Calculations on Al2GaBN4 (space group Pmm2, orthorhombic) with PBEsol yield a longitudinal acoustic velocity (polycrystalline average) of 9.879 km/s, a S-wave velocity of the polycrystalline material of 5.698 km/s and a θ_D from the mean sound velocity of 891.6 K.